Computed values

tetragonal La2PdZnAs2O2 [P-4m2, no. 115] by WC -> formation energy -1.87 eV per atom
orthorhombic ordered In0.5Ga0.5Sb0.5As0.5 [Pmm2, no. 25] by MS-PBEl (remark: doubtful: it includes the strain energy of another functional's geometry) -> formation energy -0.17 eV per atom
tetragonal ordered Mg0.25Cd0.25Zn0.5S [I-42m, no. 121], (001) biaxial strain, ε = +0.75% by PET-OMAD-S (machine-learned potential) -> volume 21.4 Å³ per atom
tetragonal GdCdAsO [P4/nmm, no. 129] by hybrid DFT (HSE06) -> largest spin moment on one atom 6.851 μB